HSE06 ΔSCF on r2SCAN+rVV10 geometries predicts that an O atom (bonded to C and Si; O-C 1.41 Å, O-Si 1.68 Å) of intact adsorbed Si(OEt)4 on amorphous HfO2 with a surface OH density of 6.7 nm⁻² (adsorbate coverage of 0.84 per nm²) (remark: not checked against measurements; one small patch, and a learned potential made the glass; a bond of the surface opens) has a shift in oxygen 1s binding energy from that of oxygen bonded to carbon and silicon in tetraethoxysilane vapour of -1.09 eV.
DFT-r2SCAN gives an O atom (bonded to 3 In and 1 Zn at 2.00 to 2.19 Å) in amorphous In-Ga-Zn oxide (In:Ga:Zn = 3:1:2) (defect-free, quenched sample 3) (remark: such values missed their lab check; a learned potential made the glass) a C_Q (e²qQ/h) of ¹⁷O of -1.59 MHz and a quadrupolar asymmetry parameter η_Q of 0.60.